1. C [Fd-3m], Zn on C's site, charge +1, spin 3/2, about Td symmetry, nucleus: C with 4 C at 1.53 to 1.54 Å, 3.72 Å from the atom with the most spin, mean of 12 alike: HSE06 smallest-magnitude principal value of the ¹³C hyperfine tensor 0.87 MHz, ¹³C hyperfine tensor eigenvalue with the second-largest absolute value 0.99 MHz, A(¹³C) principal value (largest in magnitude) 2.62 MHz, core polarisation term of the ¹³C isotropic HFCC -0.43 MHz
2. 4H-carborundum [P6_3mc], nearest-neighbor Ga_Si–F_i pair, 4H polytype, charge -1, spin 1/2, on the hexagonal site of Si, about C1 symmetry, nucleus: C with 4 Si at 1.87 to 1.89 Å, 2.82 Å from the atom with the most spin: HSE06 (remark: this charge is never the stable one) smallest-magnitude principal value of the ¹³C hyperfine tensor 17.8 MHz, ¹³C hyperfine tensor eigenvalue with the second-largest absolute value 18.1 MHz, A(¹³C) principal value (largest in magnitude) 35.7 MHz, core polarisation term of the ¹³C isotropic HFCC -6.02 MHz